Computed values

formula; space group; system; functional; result; experimental value
BaSrHf2O6; P4/mmm; -; GGA-PBE; "mass density 7.764 g/cc; nearest-neighbor distance averaged over all atoms 2.248 angstrom; unit-cell parameter a 4.170 angstrom; lattice parameter c 8.339 angstrom; avg. NN distance at the Hf site (6 neighbors) 2.085 angstrom"; -
AlAs; -; biaxially strained by -4.5% in the (001) plane; GGA-PBE; "mass density 3.785 g/cc; nearest-neighbor distance averaged over all atoms 2.444 angstrom; shortest As–neighbor distance in the first coordination shell 2.444 angstrom; maximum first-shell bond length around arsenic 2.444 angstrom; relative change in the (001) interplanar spacing 4.091 %"; unstrained AlAs (F-43m): density = 3.79 g/cm³ (298 K)